Calculated properties

| formula | symmetry | system | method | remark | result |
|---|---|---|---|---|---|
| Zn4MgS4Te | #44 | - | TASK | - | calculated Eg^dir 2.712 eV |
| Al2Ga2N3P | #8 | -1% [001] uniaxial strain | r²SCAN | - | longest N–X distance (X = first-shell neighbor) 2.125 Å; mean transverse strain ε_trans 0.225 % |
| SnNiCu2 | #160 | under 2.5 GPa | r²SCAN | - | density of states within about 0.2 eV of the Fermi energy 0.395 states/eV per atom |
| Rb2AsGeH | #11 | - | SG4 | - | wavenumber of the lowest-lying optical phonon at the Brillouin zone centre (negative if imaginary) 38.09 cm-1 |
| Co2FeTi2 | #71 | - | PBEsol | - | magnetization M 0.27 Bohr magnetons per atom |
| Cu2BaO2 | #141 | +1% [100] uniaxial strain | PBEsol | - | directionally averaged hole effective mass (harmonic mean) 0.843 m_e; strain energy 0.288 meV/atom; tension-positive uniaxial stress 0.731 GPa |
| Al3GaSbPAs2 | #44 | Imm2 atomic arrangement with 100% mixed pairs | PBEsol | - | bulk modulus 69 GPa |
| LiCuPb2Cl6 | R3 | - | r²SCAN | doubtful: it includes the strain energy of another functional's geometry | formation energy per atom -1.32 eV atom⁻¹ |